Simulation summary

formula, symmetry, method, result
Rh2FeSi, Cmcm, r2SCAN, resistivity times mean free path along worst axis 26.7 ×10⁻¹⁶ Ω m²; spin polarisation of current 57 %
Cr6MgP4, "P-6m2, hexagonal", r2SCAN, resistivity times mean free path along worst axis 61.8 ×10⁻¹⁶ Ω m²
AuAg3F12, "P-1, triclinic", r2SCAN, resistivity times mean free path along worst axis 722 ×10⁻¹⁶ Ω m²; spin polarisation of current 59 %
Sc5CAs2, "Pbam, orthorhombic", r2SCAN, resistivity times mean free path along worst axis 58.0 ×10⁻¹⁶ Ω m²
Ga2AuNiBa, "P4/nmm, tetragonal", r2SCAN, resistivity times mean free path along worst axis 33.1 ×10⁻¹⁶ Ω m²
Bi3PtSr3, "C2/m, monoclinic", r²SCAN+rVV10, resistivity times mean free path along worst axis 78.0 ×10⁻¹⁶ Ω m²
Am2FrCl8, "C2/m, monoclinic", r²SCAN+rVV10, resistivity times mean free path along worst axis 188 ×10⁻¹⁶ Ω m²; spin polarisation of current 100 %
Al5ZnLa6, "Cmmm, orthorhombic", r2SCAN, resistivity times mean free path along worst axis 28.9 ×10⁻¹⁶ Ω m²
Ca5Pt3, I4/mcm, r2SCAN, resistivity times mean free path along worst axis 37.2 ×10⁻¹⁶ Ω m²
ZnLa4Ca, "P4/mmm, tetragonal", r2SCAN, resistivity times mean free path along worst axis 36.7 ×10⁻¹⁶ Ω m²
SrPd2In2, I4/mmm, r2SCAN, resistivity times mean free path along worst axis 87.7 ×10⁻¹⁶ Ω m²
AlZnPd2La, "I-4m2, tetragonal", r2SCAN, resistivity times mean free path along worst axis 22.0 ×10⁻¹⁶ Ω m²